Calculated properties

DFT-r2SCAN run on EuSc2O4I (space group P4/mmm) finished: maximum local spin moment = 5.886 Bohr magnetons
DFT-r2SCAN run on GaAlNP (space group R3m) finished: lowest zone-center optical phonon frequency (negative if imaginary) = 75.00 cm⁻¹
DFT-PBEsol run on HfCdZn4 (space group P4/mmm) finished: bulk modulus B = 95 GPa
PET-MAD-S 1.6 (machine-learned potential) run on Sn5SSeTe3 (space group Cm) finished: lowest zone-center optical phonon frequency (negative if imaginary) = 32.89 cm⁻¹
DFT-r2SCAN run on Sr2RuGa (space group R3m), at 4.5 GPa finished: relative volume change = -13.04 %
RPA@r2SCAN run on SrAl2S4 (space group I422) finished: E_form = -1.82 eV/atom
BLYP run on Pt2CuAl (space group P4mm) finished: volume per atom = 15.5 Å3/atom
PET-OMat-S+D3(BJ) (machine-learned potential) run on SiP (space group P-3m1), -2% biaxial strain in the (0001) plane finished: strain energy = 9.611 meV/atom, average of the two in-plane principal stresses (tension taken as positive) = -4.200 GPa
r2SCAN-L run on CuAlCOCl4 (space group P-1) (remark: doubtful: it includes the strain energy of another functional's geometry) finished: E_form = -1.20 eV/atom
r2SCAN+D3(BJ)-ATM run on CaBrF (space group F-43m) finished: volume per atom = 22.1 Å3/atom
OFR2 run on IrO2 (space group P4_2/mnm), +2% uniaxial strain along [100], other dimensions held finished: density of states within about 0.2 eV of the Fermi energy = 0.517 states/eV per atom, strain energy = 4.067 meV/atom, uniaxial stress σ (positive in tension) = 6.372 GPa
r2SCAN+D3(BJ) run on ScInSb2Se2Te4 (space group Pm) finished: mass density = 5.999 g/cm^3, average nearest-neighbor distance = 2.850 Å, length of lattice vector a = 7.220 Å, unit cell dimension b = 4.121 Å, unit-cell parameter c = 10.22 Å, interaxial angle β in the conventional cell = 102.8 degrees
DFT-r2SCAN run on Sr2Ca2Bi2S (space group I4/mmm), -4.5% uniaxial strain along [001], other dimensions held finished: strain energy = 21.18 meV/atom, uniaxial stress σ (positive in tension) = -4.748 GPa
DFT (LDA) run on CdPb2SeTe2 (space group I-4m2) (remark: without LO-TO splitting) finished: highest phonon wavenumber at q = 0 (without LO–TO splitting) = 147 cm⁻¹
DFT-PBEsol run on MnZnSi (space group I4/mmm) finished: density of states within about 0.2 eV of the Fermi energy = 0.641 states/eV per atom, spin polarization around the Fermi energy = -26.73 %, maximum local spin moment = 0.372 Bohr magnetons
HSE12 run on MgScTi (space group P3m1) finished: computed band gap E_g = 0.00 eV